Calculated properties

## monoclinic AsSe2 (P21, monoclinic)
r2SCAN+rVV10 results
computed minimum direct band gap: 0.95 eV

## Sr4PbCl10 (I4/m)
r2SCAN+rVV10 results
Pb 6s PDOS per atom integrated over occupied states: 2.0
centre of gravity of the occupied Pb 6s states with respect to the top of the valence band: -5.56 eV
Pb 6p PDOS per atom integrated over occupied states: 1.2
Cl 3p PDOS per atom integrated over occupied states: 5.7
centre of gravity of the occupied Cl 3p states with respect to the top of the valence band: -1.39 eV